formula, space group, system, method, remark, result
gaseous Y(vinyl)Cl2, -, name: dichloro(vinyl)yttrium, ωB97M-V//ωB97X-D3(BJ), not checked against measurements, vertical IE 9.99 eV; AIE (cation rearranges) 8.74 eV; EA_vert 0.72 eV; electron affinity E(optimized neutral) − E(optimized anion) 0.99 eV; first VDE of the corresponding monoanion 1.20 eV
amorphous In-Ga-Zn oxide (In:Ga:Zn = 4:1:1), -, "In atom (bonded to 6 O at 2.11 to 2.34 Å), defect-free, quenched sample 3", r²SCAN, "such values missed their lab check, which had only other elements; a learned potential made the glass", ¹¹⁵In quadrupole coupling C_Q (eQV_zz/h) -206 MHz; EFG asymmetry parameter η 0.41
bare TiN(100), -, "HfCl4 adsorbed on a full inhibitor layer of aniline (bound by aniline → C6H6N* + ½ H2; 4.5 per nm²), less one molecule per cell,, 1.78 nm² cell", r²SCAN+rVV10, -, shortest distance from the molecule's Hf to an inhibitor's C 2.66 Å; h(Hf) of the precursor above the uppermost heavy atom of the unperturbed layer 1.0 Å; net Bader charge of the adsorbed molecule -0.11 e
bixbyite diindium trioxide, "Ia3̄, cubic", "oxygen divacancy (V_{O}–V_{O}), charge +2, atom: O with 4 In at 2.14 to 2.24 Å, 2.7 Å from the defect", r²SCAN ΔSCF, such values missed their lab check, "EB(O 1s) − EB(O 1s, perfect crystal) 0.93 eV; O 1s initial-state CLS vs. defect-free bulk 1.11 eV; final-state relaxation contribution to the O 1s BE shift from the perfect-lattice value -0.18 eV"
monoclinic hafnium(IV) oxide, "P2₁/c, monoclinic", "vacancy–magnesium complex (V_{O}–Mg_{Hf}), ground-state configuration in each charge state", HSE06, its two charges lie on unlike sites or axes; not checked against measurements, "(−/2−) level relative to the valence band maximum 4.99 eV; dε(-1/-2)/dP, referenced to the VBM 7 meV/GPa; d[EC − ε(-1/-2)]/dP -6 meV/GPa"
hydroxylated α-cristobalite SiO₂(101) with 4.9 single silanols per nm², -, "reaction O-Si(SiCl3)Cl2* + H → O-Si(SiCl3)Cl* + HCl (ligand's removal by a hydrogen atom; following O-H* + Si2Cl6 → O-Si(SiCl3)Cl2* + HCl; the grafted Si is bonded to one O of the surface; SiCl3 = trichlorosilyl), 1.63 nm² slab cell", ωB97M-V//r²SCAN+rVV10, not checked against measurements, "activation energy from the adsorbed state 0.81 eV; apparent activation energy (TS relative to the separated reactants) 0.85 eV; ΔE‡_rev (adsorbed products) 0.85 eV; ΔE‡_overall, largest rise from any state to a subsequent one, desorption step included 0.85 eV"
one F atom replacing one O atom in amorphous In-Ga-Zn oxide (In:Ga:Zn atomic ratio 1:1:2), -, "O site originally coordinated by Zn (1.97 Å) and three In (2.12, 2.17, 2.30 Å), EF at the CBM, referenced to ½F₂ and ½O₂", HSE06 (relaxed in HSE06), a learned potential made the glass; not checked against measurements; one site in one model, E_f (q = +1) -0.47 eV
interstitial H in non-crystalline Ga-Zn oxide of metal ratio Ga:Zn = 5:1, -, "simulation cell of 174 atoms, sample ID 3, Fermi level at the conduction band bottom, energies vs. ½H₂", HISS, a learned potential made the glass; not checked against measurements, "minimum formation energy among the sites for charge +1 0.00 eV; defect formation energy at the lowest-energy site (q = -1, only the hydride counted for q = -1) -0.42 eV"